{"compound": "I-42d SiO2(100) on P4/mmm TiAl(101)", "method": "r2SCAN+rVV10", "remark": "this method missed its lab check", "film's out-of-plane static permittivity": 3.80}
{"compound": "LaOCl(001) on a Nb(110) substrate", "method": "r2SCAN+rVV10", "remark": "this method missed its lab check", "film's out-of-plane static permittivity": 10.5}